First-principles data

K2Mg2SbP [Imma] was studied in PBEsol, where its mean distance from P to its 4 nearest neighbours equals 2.630 Å.